Simulation summary

At the DFT-PBEsol level, the Σ9 (111)/(-1-15)[1-10] asymmetric tilt grain boundary in diamond-cubic C (remark: from thin grains and few k-points, so it can be tenths of an eV off; the two grains' band edges are offset, which narrows the gap; the boundary was relaxed in a higher electronic state) shows an E_HO − E_VBM(bulk) of 0.32 eV and a lowest unoccupied level relative to the bulk conduction band minimum of -2.81 eV.